Formula, Space group, Functional, Formation enthalpy [eV/atom]
Sb3Te, R-3m, r2SCAN+rVV10, 0.03
Sr3Bi2O, Pbam, r2SCAN+rVV10, -1.63
Y5RuPt2, Pbam, DFT-r2SCAN, -0.82
TlBaBr3, Cmcm, r2SCAN+rVV10, -1.83
Y2Pd3Ag4, C2/m, DFT-r2SCAN, -0.47
SrPd3B, Pm-3m, DFT-r2SCAN, -0.46
La2MnNiSi4, Amm2, DFT-r2SCAN, -0.70
TaNi2Cu, I4/mmm, DFT-r2SCAN, -0.19
Y5Ru3, I4/mcm, DFT-r2SCAN, -0.28
NaNi2P3O10, P21/m, r2SCAN+U, -2.23
InTa4S8, P63/mmc, DFT-r2SCAN, -1.16
SrRh2Al8, Pbam, DFT-r2SCAN, -0.63